First-principles data

## thermal ALD of Ru on Ru(0001) from Ru(acac)3, then AlH3(N(CH3)3), doses: 10 Pa for 2 s then 100 Pa for 10 s, with 5 s purges, acac: acetylacetonate
a mean-field microkinetic model on r2SCAN+rVV10//rev-vdW-DF2 (worse than guessing on published processes) results
remark: this model missed its lab check; the model has no sink for the precursor's carbon, so any that stays limits growth; the cycles deposit an excess of the co-reactant's metal, with solid AlN favoured; the co-reactant alone keeps depositing its own metal
net number of Ru atoms deposited per unit area per cycle at 200 °C: 0.00 atoms/nm²
net number of Ru atoms deposited per unit area per cycle at 300 °C: 0.0059 atoms/nm²
net number of Ru atoms deposited per unit area per cycle at 400 °C: 0.064 atoms/nm²